Computed values

Crystal & System & Functional & Remark & Result \\
\hline
CH₂N on Al/Co-terminated CoAl(110) & - & rev-vdW-DF2 & this method missed its lab check & ΔE_form with CH₄, NH₃ and H₂ gases as the energy reference 0.53 eV \\
Cl-doped amorphous In-Ga-O (one Cl_O, In:Ga = 1:2) & O site, d(Ga–O) = 1.87, 1.88, 2.04 Å in the defect-free cell, EF = E_CBM, chemical potentials from ½Cl₂ and ½O₂ & HSE06 (relaxed in HSE06) & a learned potential made the glass; not checked against measurements; one site in one model & E_f (q = +1) 2.50 eV; E_f (q = -1) 3.91 eV \\
ring-C6 adsorbed on Al-terminated Al3Ti(110) & ring-C6: a ring of bare carbon atoms & RPBE//rev-vdW-DF2 & the same calculation in rev-vdW-DF2 missed its lab check; the surface itself rearranges & reaction energy of formation from gaseous CH₄ and gaseous H₂ 12.85 eV \\
Rh(CO)₂* on Rh(111) & - & optB88-vdW//rev-vdW-DF2 & the same calculation in rev-vdW-DF2 missed its lab check & ΔEf [Rh(s), CH₄(g), H₂O(g), H₂(g) reference] 2.41 eV \\
CH3C(C)O adsorbed on Ir(111) & - & optB88-vdW//rev-vdW-DF2 & the same calculation in rev-vdW-DF2 missed its lab check & ΔE_form with CH₄, H₂O and H₂ gases as the energy reference 2.80 eV \\
Ta(HCl)(NH₂)Cl₃ adsorbed on (10-11)-oriented ε-TaN terminated by nitrogen atoms & - & optB88-vdW//rev-vdW-DF2 & the same calculation in rev-vdW-DF2 missed its lab check & ΔEf [Ta(s), HCl(g), NH₃(g), H₂(g) reference] -7.66 eV \\
substitutional N at the O site in amorphous InGaZnO₄ & oxygen position formerly bound to gallium (1.91 Å) and indium (2.14, 2.26, 2.33 Å), electron chemical potential at the CBM, atomic references ½N₂ and ½O₂ & r2SCAN meta-GGA & a learned potential made the glass; not checked against measurements, and a related check on crystals missed; a single hole may be bound too weakly; one site in one model & E_f (q = 0) 4.87 eV \\
CHCHCCHCH* on Ni(111) & - & r2SCAN+rVV10//rev-vdW-DF2 & the same calculation in rev-vdW-DF2 missed its lab check & reaction energy of formation from gaseous CH₄ and gaseous H₂ 5.59 eV \\
CHC on Si/Ti-terminated Ti₅Si₃(0001) & - & RPBE//rev-vdW-DF2 & the same calculation in rev-vdW-DF2 missed its lab check; its magnetic state may differ from rev-vdW-DF2's; the program warned about an electronic state & reaction energy of formation from gaseous CH₄ and gaseous H₂ 1.67 eV \\
interstitial O₂ in a-InGaZnO with In:Ga:Zn = 3:1:1 & adjacent to a void, where the charge 0 state is a triplet O₂ molecule with no metal bound to either O, Fermi energy at the conduction band edge, relative to gaseous O₂ & HSE06 hybrid DFT & a learned potential made the glass; not checked against measurements, and a related check on crystals missed; without dispersion; one site in one model & E_f (q = 0) 0.39 eV; E_f (q = -1) -0.04 eV; E_f (q = -2) 0.06 eV \\
Mo(CO)* on Mo(111) & - & RPBE//rev-vdW-DF2 & the same calculation in rev-vdW-DF2 missed its lab check & ΔEf [Mo(s), CH₄(g), H₂O(g), H₂(g) reference] 1.70 eV \\
Si adatom on Ru(10-11) & - & optB88-vdW//rev-vdW-DF2 & the same calculation in rev-vdW-DF2 missed its lab check & reaction energy of formation from gaseous SiH₄ and gaseous H₂ -1.90 eV \\